Calculated properties

* CoPd2Si6 in P-3m1, on the lattice of CoNi2Si6: r²SCAN density of states within about 0.2 eV of the Fermi level 0.133 states/eV per atom
* SrInSnH in P3m1: GGA-PBEsol highest zone-centre vibration of the computed cell 1101 cm⁻¹
* Ca3Sc2Os in P4/mmm: vdW-DF3-opt1 volume 27.2 Å³/atom
* Ge2As2Te5 in P-3m1, -2.25% uniaxial strain along [11-20], other dimensions held: SCAN (remark: doubtful: the gap is so narrow that the bands may be crossed or inverted) calculated band gap 0.14 eV